Simulation summary

DFT (LDA) run on SbTeCl (space group C2/m, No. 12) finished: minimum optical phonon frequency ω_min at the Γ point (imaginary modes negative) = 43.39 1/cm
HISS run on MoP2 (space group C2/m) finished: minimum optical phonon frequency ω_min at the Γ point (imaginary modes negative) = 198.3 1/cm
DFT-r2SCAN run on ZnTiO3 (space group Cmc21) finished: minimum optical phonon frequency ω_min at the Γ point (imaginary modes negative) = 48.47 1/cm, mean κ_lat (T = 300 K) = 3.200 W/(m K), direction-averaged lattice contribution to the thermal conductivity at 300 K with every element isotopically pure = 3.212 W/(m K)
DFT-PBEsol run on ZrTiVN3 (space group Imm2, No. 44) finished: minimum optical phonon frequency ω_min at the Γ point (imaginary modes negative) = 105.6 1/cm
DFT-PBEsol run on Ga6As5Sb (space group P-4m2, No. 115) finished: minimum optical phonon frequency ω_min at the Γ point (imaginary modes negative) = 45.02 1/cm, mean κ_lat (T = 300 K) = 20.34 W/(m K), in-plane (⊥ c) lattice thermal conductivity at 300 K = 22.73 W/(m K), direction-averaged lattice contribution to the thermal conductivity at 300 K with every element isotopically pure = 20.68 W/(m K)
rVV10 run on BiAsSe (space group C2/m, No. 12), at 1.5 GPa finished: minimum optical phonon frequency ω_min at the Γ point (imaginary modes negative) = -39.61 1/cm
DFT-r2SCAN run on KRb3Sr4Bi4 (space group I4mm, No. 107), biaxially strained by +3.6% in the (001) plane, cell otherwise fixed finished: minimum optical phonon frequency ω_min at the Γ point (imaginary modes negative) = 12.72 1/cm
PET-MAD-S 1.6+D3(BJ) (machine-learned potential) run on Cs2SrH4 (space group I4/mmm, No. 139) finished: minimum optical phonon frequency ω_min at the Γ point (imaginary modes negative) = 46.14 1/cm